DFT results

r2SCAN gives Ba₂SrReO₆ [No. 148] an in-plane (ab) electron effective mass of 4.0 m0 and a conduction-band effective mass along c of 1.4 m0.
r2SCAN predicts that FrGaH₃ [No. 12] has an effective mass of electrons at an angle of 3° to the crystallographic a axis of 0.35 m0, a me*[010] of 0.40 m0 and an electron m* at 3° relative to the a–b plane normal of 0.49 m0.
r2SCAN+rVV10 gives K6GaP5 [Pmmn] a conduction-band effective mass along c of 0.28 m0, a me*[010] of 0.58 m0 and an a-axis electron effective mass of 0.63 m0.
r2SCAN+U gives LiMn₂(PO₄)₂ [No. 4] a conduction-band effective mass along c of 1.2 m0 and a me*[010] of 27 m0.
r2SCAN predicts that NaTl₂Al₃F₁₂ [No. 166] has an in-plane (ab) electron effective mass of 1.2 m0 and a conduction-band effective mass along c of 7.5 m0.
r2SCAN+U gives clinopyroxene LiGe₂VO₆ a me*[010] of 16 m0 and an electron effective mass along a direction 2° from [101̄] of 26 m0.
r2SCAN+rVV10 predicts that UB₂O₆ (uranyl metaborate) [No. 15] has a me*[010] of 11 m0.
r2SCAN+rVV10 predicts that NH4(HF)7F [P21/c] has a conduction-band effective mass 7° off the bc-plane normal of 0.59 m0, a me*[010] of 0.60 m0 and an electron effective mass along a direction 7° from [001] of 0.61 m0.
r2SCAN gives AgInS₂ (silver indium sulfide) [No. 166] an in-plane (ab) electron effective mass of 0.25 m0 and a conduction-band effective mass along c of 0.15 m0.
r2SCAN predicts that Cs₂SiB₄O₉ [No. 5] has an electron effective mass along a direction 11° from [001] of 0.54 m0 and a me* perpendicular to that axis of 0.66 m0.
r2SCAN+U gives DyMnO3 [Pnma] a me*[010] of 0.70 m0, an a-axis electron effective mass of 3.7 m0 and a conduction-band effective mass along c of 4.0 m0.
r2SCAN predicts that SrAgZnF₆ [No. 15] has a me*[010] of 45 m0.
r2SCAN+rVV10 predicts that LiAgYCl₅ [No. 15] has an electron effective mass along a direction 18° from [001] of 0.68 m0, a conduction-band effective mass 18° off the bc-plane normal of 1.2 m0 and a me*[010] of 2.0 m0.
r2SCAN+rVV10 gives RbHoSiSe₄ [No. 11] a me*[010] of 0.43 m0, an effective mass of electrons at an angle of 2° to the crystallographic a axis of 0.64 m0 and an electron m* at 2° relative to the a–b plane normal of 17 m0.
r2SCAN+U+rVV10 gives MnWO₄ (manganese tungstate) [No. 15] an effective mass of electrons at an angle of 14° to the crystallographic a axis of 1.1 m0, a me*[010] of 1.9 m0 and an electron m* at 14° relative to the a–b plane normal of 2.3 m0.
r2SCAN+rVV10 gives PbAcO2I [P21/m] an electron effective mass along a direction 10° from [101] of 0.37 m0 and a me* perpendicular to that axis of 0.76 m0.
r2SCAN gives LaP₅ (lanthanum pentaphosphide) [No. 11] an electron effective mass along a direction 10° from [101] of 0.30 m0, an electron effective mass along a direction 4° from [101̄] of 0.68 m0 and a me*[010] of 1.1 m0.
r2SCAN+rVV10 gives SnN2F2 [Cm] an electron effective mass along a direction 8° from [101̄] of 1.1 m0, a me*[010] of 1.3 m0 and an electron effective mass along a direction 9° from [101] of 2.6 m0.
r2SCAN predicts that NaSn(BF₄)F₂ [No. 1] has an electron effective mass along a direction 12° from [101̄] of 0.91 m0, an electron effective mass along a direction 7° from [110] of 1.3 m0 and an electron effective mass along a direction 20° from [011̄] of 1.7 m0.
r2SCAN+rVV10 predicts that AlHBr4 [C2/c] has an electron effective mass along a direction 3° from [101] of 0.71 m0, an effective electron mass m*e (∥ [101̄]) of 3.2 m0 and a me*[010] of 32 m0.
r2SCAN+rVV10 predicts that La₂Te₅O₁₃ [No. 2] has an electron effective mass along a direction 24° from [101̄] of 1.3 m0, an electron effective mass along a direction 4° from [101] of 2.0 m0 and an electron effective mass m* along a direction tilted 4° from the reciprocal axis b* of 4.9 m0.
r2SCAN predicts that Sr₃VN₃ [No. 63] has a conduction-band effective mass along c of 0.68 m0, a me*[010] of 0.94 m0 and an a-axis electron effective mass of 4.0 m0.
r2SCAN predicts that GdBiO₃ [No. 8] has an effective electron mass along a* of 0.60 m0, a conduction-band effective mass along c of 0.78 m0 and a me*[010] of 1.5 m0.
r2SCAN gives BaGaPO [No. 156] an in-plane (ab) electron effective mass of 0.23 m0 and a conduction-band effective mass along c of 0.83 m0.
r2SCAN+rVV10 gives Rb₃YPu₂Te₆ [No. 12] a me*[010] of 11 m0 and an effective mass of electrons at an angle of 2° to the crystallographic a axis of 32 m0.
r2SCAN+rVV10 predicts that CsLuS₂ [No. 166] has an in-plane (ab) electron effective mass of 0.41 m0 and a conduction-band effective mass along c of 0.54 m0.
r2SCAN gives PuO(AsO₄) [No. 15] a conduction-band effective mass along c of 17 m0.
r2SCAN+rVV10 gives C11H19NO [P-1] an effective mass of electrons at an angle of 12° to the crystallographic a axis of 1.3 m0, an electron effective mass m* along a direction tilted 16° from the reciprocal axis b* of 2.4 m0 and an electron m* at 4° relative to the a–b plane normal of 16 m0.
r2SCAN+rVV10 predicts that NaAgSnBr₄ [No. 74] has a me*[010] of 0.36 m0, an a-axis electron effective mass of 0.58 m0 and a conduction-band effective mass along c of 0.76 m0.
r2SCAN+rVV10 gives C14H9NOS [P21] an a-axis electron effective mass of 7.5 m0 and a me*[010] of 9.8 m0.
r2SCAN predicts that Ag2PdCl2F2 [Cmce] has an a-axis electron effective mass of 0.91 m0, a conduction-band effective mass along c of 3.8 m0 and a me*[010] of 10 m0.
r2SCAN predicts that NaBiF₆ (sodium hexafluorobismuthate) [No. 148] has an in-plane (ab) electron effective mass of 1.4 m0 and a conduction-band effective mass along c of 1.3 m0.